DFT results

Formula  Space group  Theory  Result
NbPt  P2/m, #10  AM05  density of states within about 0.2 eV of the Fermi energy 0.570 states/eV per atom
Pd3In2  I4/mmm, #139  PET-OMat-S (machine-learned potential)  formation energy -0.5 eV per atom
Cu3NbS3Se  R3m  PBEsol  hole effective mass (harmonic mean over directions) 0.674 m_e; VRH shear modulus G 28.02 GPa; aggregate Young's modulus Y (VRH) 69.55 GPa; elastic stiffness constant C11 78.17 GPa; elastic stiffness constant C12 22.65 GPa
CoAl2  Fm-3m, #225  MS-PBEl  density of states within about 0.4 eV of the Fermi energy 0.589 states/eV per atom